{"formula": "GaIn₃As₃Sb", "sg": "Pm", "xc": "PBEsol", "mean distance from the As site to its 4 nearest neighbours [Å]": 2.615}
{"formula": "Ga₂AlInAs₄", "sg": "Cm", "xc": "PBE", "mean distance from the As site to its 4 nearest neighbours [Å]": 2.537}